Simulation summary

## bare TiN(100) versus amorphous Al2O3 with 7.2 OH per nm², initial uptake of bis(ethylbenzene)molybdenum after the inhibitor pyridine (100 Pa; a layer with a one-molecule gap in each cell wherever it stays), precursor at 10 Pa
transition-state theory on rev-vdW-DF2//r2SCAN+rVV10 (no better than guessing on published processes) results
remark: this method missed its lab check on sticking probabilities; first steps on ideal surfaces, not a film's selectivity; one patch of a glass that a learned potential made; the slab has a lower form; this approach missed its lab check on selectivity; uptake on Al2O3 may be too low; uptake on TiN(100) is rough
log10 of the uptake rate on TiN(100) over that on Al2O3 (150 °C): -10.8